Calculated properties

formula, system, functional, remark, result
"Li and Ta co-doped wurtzite AlN (8.33% and 8.33% of cation sites, respectively)", "zero stress, one Al40Li4Ta4N48 special quasirandom structure (SQS), single-domain", hybrid DFT (HSE06), not checked against measurements, elastic constant C11 340 GPa; elastic constant C12 136 GPa; elastic constant C13 110 GPa; elastic constant C33 238 GPa; elastic constant C44 107 GPa
polar orthorhombic (Pca21) ZrO2, "(111) film at +2% biaxial strain, single domain, axis 1 the long one and 3 along the polarization as counted from fluorite", DFT (PBEsol), not checked against measurements, elastic constant C11 297 GPa; elastic constant C22 359 GPa; elastic constant C33 357 GPa; elastic constant C23 113 GPa; elastic constant C13 83 GPa; elastic constant C12 108 GPa